Q: What does transition-state theory on rev-vdW-DF2//r2SCAN+rVV10 give for triisobutylaluminium adsorbed on a full inhibitor layer of aniline (bound by aniline → C6H6N* + ½ H2; 1.9 per nm²), less one molecule per cell, on clean ruthenium (0001) surface (A = 1.57 nm², P = 10 Pa) (remark: not checked against measurements; with estimated vibrations)?
A: The log10 of the equilibrium fractional coverage by the intact molecule, ignoring reactions (250 °C) is 0.0.

Q: What does transition-state theory on rev-vdW-DF2//r2SCAN+rVV10 give for W(CO)6 adsorbed on a full inhibitor layer of butanethiol (bound by BuSH → C4H9S* + ½ H2; 6.1 per nm²), less one molecule per cell, on clean tungsten (110) surface (A = 1.48 nm², P = 10 Pa) (remark: not checked against measurements; the reference layer relaxed to a lower form; with estimated vibrations)?
A: The log10 of the equilibrium fractional coverage by the intact molecule, ignoring reactions (250 °C) is -9.1.

Task: estimate the transition-state theory on rev-vdW-DF2//r2SCAN+rVV10 result for HfCl4 adsorbed on a full inhibitor layer of phenylphosphonic acid (bound by PhPO3H2 + OH* → PC6H5O3* + H* + H2O; 3.3 per nm²), less one molecule per cell, on amorphous HfO2 with 6.7 OH per nm² (1.19 nm² cell, gas at 10 Pa) (remark: not checked against measurements; one patch of a glass that a learned potential made; with estimated vibrations).
Answer: log10 of the equilibrium fractional coverage by the intact molecule, ignoring reactions (250 °C) -1.7

Q: What does transition-state theory on HSE06-D3(BJ)//r2SCAN+rVV10 give for MoOCl4 adsorbed on α-cristobalite SiO2(101) with 4.9 Cl per nm² (1.63 nm² cell, gas at 10 Pa) (remark: not checked against measurements)?
A: The log10 of the equilibrium fractional coverage by the intact molecule, ignoring reactions (250 °C) is -7.9.

Task: estimate the transition-state theory on r2SCAN+rVV10 result for tris(methylcyclopentadienyl)yttrium adsorbed on a full inhibitor layer of butanethiol (bound by BuSH → C4H9S* + ½ H2; 5.6 per nm²), less one molecule per cell, on bare TiN(100) (1.78 nm² cell, gas at 10 Pa) (remark: not checked against measurements; its electronic state is in doubt; the reference layer relaxed to a lower form; with estimated vibrations).
Answer: log10 of the equilibrium fractional coverage by the intact molecule, ignoring reactions (250 °C) -8.8

Q: What does transition-state theory on r2SCAN+rVV10 give for MoO2Cl2 adsorbed on a full inhibitor layer of octylphosphonic acid (bound by OctPO3H2 → OctPO3H2*; 4.5 per nm²) on amorphous Al$_{2}$O$_{3}$ surface with an OH density of 7.2 nm⁻² (A = 1.11 nm², P = 10 Pa) (remark: not checked against measurements; one patch of a glass that a learned potential made; the reference layer relaxed to a lower form; the slab has a lower form; with estimated vibrations)?
A: The log10 of the equilibrium fractional coverage by the intact molecule, ignoring reactions (400 °C) is -10.1.

Task: estimate the transition-state theory on r2SCAN+rVV10 result for tricarbonyl(trimethylenemethane)ruthenium adsorbed on a full inhibitor layer of 1-hexene (bound by BuCHCH2 → C6H11* + ½ H2; 2.7 per nm²), less one molecule per cell, on bare Cu(111) (1.48 nm² cell, gas at 10 Pa) (remark: not checked against measurements; the inhibitors move aside, over an unknown barrier; with estimated vibrations).
Answer: log10 of the equilibrium fractional coverage by the intact molecule, ignoring reactions (250 °C) -3.5

Task: estimate the transition-state theory on ωB97M-V//r2SCAN+rVV10 result for H2 adsorbed on β-Si3N4(0001) with 6.0 OH and 6.0 NH per nm², carrying the product of O-H* + Ru(EtCp)(NC4H4) → O-Ru(EtCp)* + pyrrole (A = 1.50 nm², P = 10 Pa) (remark: not checked against measurements; the slab has a lower form).
Answer: log10 of the equilibrium fractional coverage by the intact molecule, ignoring reactions (250 °C) -5.3

Task: estimate the transition-state theory on rev-vdW-DF2//r2SCAN+rVV10 result for MoF6 adsorbed on a full inhibitor layer of ethanol (bound by EtOH → C2H5O* + ½ H2; 5.9 per nm²) on bare Mo(110) (1.54 nm² cell, gas at 10 Pa) (remark: not checked against measurements; the adsorbed precursor is ionized, so this holds only at about one per cell; with estimated vibrations).
Answer: log10 of the equilibrium fractional coverage by the intact molecule, ignoring reactions (400 °C) 0.0

Task: estimate the transition-state theory on rev-vdW-DF2//r2SCAN+rVV10 result for Si3H8 adsorbed on Si(110) covered by a monolayer of hydrogen (one atom bound to each uppermost Si) (A = 1.25 nm², P = 10 Pa) (remark: not checked against measurements).
Answer: log10 of the equilibrium fractional coverage by the intact molecule, ignoring reactions (250 °C) -9.4

Task: estimate the transition-state theory on rev-vdW-DF2//r2SCAN+rVV10 result for (cyclopentadienyl)tris(dimethylamido)hafnium adsorbed on clean iridium (111) surface (A = 1.02 nm², P = 10 Pa) (remark: this method missed its lab check on desorption; crowded by its periodic images; the adsorbed molecule has a nearly broken bond).
Answer: log10 of the equilibrium fractional coverage by the intact molecule, ignoring reactions (250 °C) 0.0